Computed values

Si (Fd$\bar{3}$m), 30° Shockley partial dislocation, Burgers vector 1/6⟨112⟩, line along ⟨110⟩, glide plane (111), core structure: glide set, with its core atoms paired along the line, dipole array with cores 18 Å apart | DFT (r2SCAN) (remark: not checked against measurements) | d$_{min}$(Si-Si) at the core: 2.31 angstrom | maximum Si–Si bond length at the dislocation core: 2.46 angstrom